First-principles data

We ran HSE on an interstitial H atom near the interface of HfO2 with GaN(0001) (z = 1.0 Å into the a-HfO2 from interface 1, GaN Ga face (0001) against amorphous HfO2, coordination 1 O (q = +1) and 2 Hf (q = -1)) (remark: one site in one model; the H stays a proton, with its electrons on the stack's own atoms; not converged with the cell's size; this method missed its lab check) and found that its effective correlation energy U_eff at charge state 0 is -2.40 eV.
We ran TASK on the O interstitial near the amorphous HfO2/monolayer MoS2 interface (0.1 Å into the monolayer MoS2 from interface 2, bonded to 3 Hf at charge +2, bonded to 3 Hf at charge -2) (remark: one site in one model; includes a wider rearrangement of the stack; the defect moves or rebonds away from this site; its depth differs with its charge; the same calculation in HSE06 missed its lab check) and found that its effective correlation energy U_eff at charge state 0 is 2.89 eV and its effective correlation energy U_eff at charge state -1 is -1.66 eV.
When near-interface As vacancy in HfO2/GaAs(110) (0.9 Å into the GaAs from interface 1, the upper (110) face of GaAs against HfO2, site bonded to 3 Ga + 1 Hf) is calculated with r²SCAN (remark: one site in one model; includes a wider rearrangement of the stack; the defect moves or rebonds away from this site; not converged with the cell's size; the same calculation in HSE06 missed its lab check), the effective correlation energy U_eff at charge state -1 is 0.55 eV and the effective correlation energy U_eff at charge state -2 is -0.12 eV.
When an O vacancy near the interface of SiO2 on Si3N4 (model 2) (0.6 Å into the amorphous SiO2 from interface 1, at a site bonded to 2 Si) is calculated with TASK (remark: one site in one model; the same calculation in HSE06 missed its lab check), the effective correlation energy U_eff at charge state +1 is 0.16 eV, the effective correlation energy U_eff at charge state 0 is 2.62 eV and the effective correlation energy U_eff at charge state -1 is 1.46 eV.